Simulation summary

| compound | symmetry | functional | remark | energy of mixing from CoAlGe and CoAlSi in the P4/nmm structure [meV/atom] |
|---|---|---|---|---|
| Co₂Al₂SiGe | Imma | r2SCAN | doubtful: the cells may be in different spin or electronic states, so their differences needn't come from the stated change | -6.455 |